Crystal & Case & Theory & Remark & Energy of the transition state less that on the clean surface, both relative to the gas [eV] \\
\hline
surface step MoOF4* + Al* → MoOF3* + AlF* on an Mo(110) slab carrying 14.3 preadsorbed Al atoms per nm² & 1.12 nm² cell & r²SCAN+rVV10//rev-vdW-DF2 & the same calculation in rev-vdW-DF2 missed its lab check on clean surfaces' barriers; the saddle has no imaginary mode on a rigid slab & 1.11 \\